{"formula": "LiPbP3O9", "sg": "P-1", "xc": "r2SCAN", "position of the strongest infrared absorption band [cm⁻¹]": 873, "intensity of the strongest infrared line [km/mol]": 1349, "total intensity of the IR-active modes [km/mol]": 10713, "highest polar LO phonon frequency [cm⁻¹]": 1329}